Computed values

nickel zinc oxide (Ni4ZnO5) [C2/m, no. 12], (100) face, t_film = 12.8 Å by GGA-PBEsol (remark: not the ground state; doubtful) → surface energy γ 0.27 J/m2
MnB2TiO6 [R-3, no. 148], neutral Vac_Ti defect, 40-atom host supercell by PBEsol+U → net spin magnetic moment per cell 16 Bohr magnetons, largest on-site spin moment 4.172 Bohr magnetons
orthorhombic iron disilicide by HSE06 hybrid DFT → calculated widest band gap in the vicinity of the Fermi level 1.637 eV, calculated ε(lowest unoccupied) − ε(highest occupied) 1.637 eV [measured: band gap = 0.85 eV (β, direct, approximate)]
Ag-Al compound Ag6Al [R-3, no. 148], (11-20) face, t_film = 7.6 Å by EAM (force field) → surface energy γ 1.12 J/m2
Cd2SiGeP3As [P1] by PET-MAD-S 1.6 (machine-learned potential) → bulk modulus K 71 GPa
Cs2PtF6 [Fm-3m], (110) surface, 9.5 Å film by GGA-PBEsol → electron affinity χ 4.06 eV
Rh-Ni-In compound Rh5NiIn6 [P2/m, no. 10], (001) face, t_film = 6.8 Å by r2SCAN meta-GGA → mean nearest-neighbour (NN) spacing 2.709 Å, extent of the slab's atomic coordinates along the surface normal 4.849 Å, shortest interatomic distance 2.631 Å
Sc5GeSe2S3 [C2/m, no. 12] by GGA-PBEsol → mean density of states in a window of roughly ±0.4 eV centred on E_F 0.223 states/eV per atom, Hill-averaged shear modulus G_H 54.06 GPa, Young's modulus E in the Hill approximation 132.2 GPa, highest zone-center phonon frequency of the computed cell 302.6 cm⁻¹, energy of mixing ΔE_mix (reference states: Sc5GeSe5 and Sc5GeS5, both in space group C2/m) 12.05 meV/atom, Poisson's ratio (Voigt–Reuss–Hill average) 0.222
PtAg3Zn4, (110) film, about 8 Å thick, with Au for the outermost Ag by HSE06 hybrid DFT (remark: doubtful) → mean density of states in a window of roughly ±0.2 eV centred on E_F 0.259 states/eV per atom
ReB2-type ruthenium diboride [P63/mmc, no. 194], (10-10) face, t_film = 5.0 Å by MGGAC → vacuum work function 4.90 eV
magnesium titanium carbide (MgTi2C) [R-3m, no. 166], Si_C defect, substitution level 1/7 by TM (remark: doubtful: it includes the strain energy of another functional's geometry) → ΔE_sub 2.72 eV
Ir2Cu2SO5 [Cm, no. 8] by GGA-PBEsol → heat of formation -0.58 eV atom⁻¹
In6Ga2TeSe7 [Cm, no. 8], nanosheet, 2 layers thick by PET-OMat-S+D3(BJ) (machine-learned potential) → cleavage energy E_cl 0.30 J/m2
gallium aluminum carbide (GaAl2C) [P63/mmc, no. 194], (10-10) face, t_film = 10.6 Å by HSE06 hybrid DFT → calculated band-gap energy 0.00 eV
LiCN4H2O [P-1, no. 2], nanosheet, 2 layers thick by PBEsol+D3 → effective mass of electrons 4.20 m_0
mercury zinc telluride (Hg3Zn2Te5) [Cm, no. 8] by r²SCAN0 → calculated widest band gap in the vicinity of the Fermi level 1.423 eV, calculated ε(lowest unoccupied) − ε(highest occupied) 1.423 eV
Mo-Rh-Al compound MoRh2Al [P4/mmm, no. 123], neutral Vac_Mo defect, relative to the pure elements, supercell of 32 atoms by HSE06 hybrid DFT (remark: doubtful: it includes the strain energy of another functional's geometry) → ΔE_f 3.50 eV
MgYAuCu [F-43m], (110) surface, 7.1 Å film by r2SCAN meta-GGA → surface energy γ 1.08 J/m2
CaV3O8 [C2/m] by r2SCAN meta-GGA → unit-cell parameter a 8.500 Å, lattice constant b 5.574 Å, length of lattice vector c 6.736 Å, ρ 3.339 g/cm^3, mean nearest-neighbour (NN) spacing 1.774 Å, conventional unit-cell parameter β 90.00 °
HfTaSSe3 [P3m1, no. 156], I_S defect, substitution level 1/4 by r2SCAN meta-GGA (remark: doubtful: the average over energy may be far from the value at the Fermi level itself, and can even change the other way) → mean density of states in a window of roughly ±0.4 eV centred on E_F 0.287 states/eV per atom
Ca2Mg2CuP3 [P63/mmc] by r2SCAN meta-GGA → calculated widest band gap in the vicinity of the Fermi level 0.750 eV, calculated ε(lowest unoccupied) − ε(highest occupied) 0.750 eV
Fe-Pd-Ni compound Fe4Pd4Ni5 [I4/m, no. 87] by GGA-PBEsol → net magnetization 1.24 μB per atom
Sr4TiRuO8 [Cmmm] by GGA-PBEsol → average volume per atom 13.4 Å³ per atom
Co-Pt-Ni compound Co3PtNi2 [I41/amd, no. 141], (001) face, t_film = 15.8 Å by PBEsol+DMFT → largest local d moment surviving at long times in the paramagnet 1.750 Bohr magnetons, max. d-shell μ_inst 1.921 Bohr magnetons
Ca-Pt-Ga compound CaPt2Ga2 [I4/mmm, no. 139] by r2SCAN meta-GGA → unit-cell parameter a 4.124 Å, length of lattice vector c 11.17 Å, ρ 9.960 g/cm^3, mean nearest-neighbour (NN) spacing 2.661 Å, shortest interatomic distance 2.525 Å
Ta-W-Mo compound Ta4W3Mo [Pmmm, no. 47] by GGA-PBEsol → mean density of states in a window of roughly ±0.4 eV centred on E_F 0.763 states/eV per atom
Ca-Mg-La compound Ca3Mg4La [P4/mmm, no. 123], (110) face, t_film = 5.5 Å by HSE06 hybrid DFT (remark: doubtful: it includes the strain energy of another functional's geometry) → surface energy γ 0.62 J/m2
Hg6SeTe5 [Pm], neutral H interstitial, 24-atom cell, from the pure elements by PET-MAD-S 1.6 (machine-learned potential) → ΔE_f 0.57 eV
zirconium titanium platinum silicide (ZrTi2Pt3Si3) [P3m1, no. 156] by r2SCAN meta-GGA → heat of formation -1.08 eV atom⁻¹
WMo3S2Te6 [Cm, no. 8], neutral Mo_Te defect (site 2 of 6), relative to the pure elements, supercell of 24 atoms by PET-OMat-S (machine-learned potential) (remark: doubtful: it includes the strain energy of another functional's geometry) → ΔE_f 3.90 eV
Ruddlesden–Popper NaLaTiO4, (100) face, t_film = 5.6 Å by r²SCAN+D3(BJ) → ionisation energy 4.64 eV
Co-Ga-Al compound Co6Ga5Al [Cmmm, no. 65], (010) face, t_film = 6.0 Å by PET-OMat-S (machine-learned potential) → surface energy γ 1.41 J/m2